monoclinic W₁₈O₄₉ was studied in r²SCAN+rVV10, where its formation energy from the elements equals -2.3 eV per atom. Experimentally, it has a formation enthalpy of -13800 kJ/mol (monoclinic).